Computed values

Task: estimate the HSE06 result for C6H6N4NiS2 (space group P2_12_12_1, No. 19).
Answer: calculated minimum direct band gap 3.92 eV

Task: estimate the r2SCAN result for AgAu5Zn4 (space group P4/mmm, No. 123).
Answer: Fermi-level DOS projected onto Ag 4d orbitals (per eV per Ag atom) 0.042, Fermi-level DOS projected onto Au 5d orbitals (per eV per Au atom) 0.059 and Fermi-level DOS projected onto Zn 3d orbitals (per eV per Zn atom) 0.005

Task: estimate the HSE06 result for Ga4SiO8 (space group C2/m, No. 12).
Answer: calculated bandgap energy 4.6 eV

Task: estimate the r2SCAN result for Sr2MgNiSn6 (space group P-3m1, No. 164).
Answer: average QTAIM charge of Sr 1.37 e, average QTAIM charge of Mg 1.51 e, average QTAIM charge of Ni -0.44 e and average QTAIM charge of Sn -0.64 e